Simulation summary

Formula; Symmetry; Case; Functional; Result
SnTi3O8; P3m1; -; SevenNet-l3i5 (machine-learned potential); formation energy -2.60 eV per atom
H₂FeO₂; -; sheet, ε_biax = -0.5% in plane; r2SCAN; lowest optical phonon at the zone centre (negative if imaginary) 236.8 cm⁻¹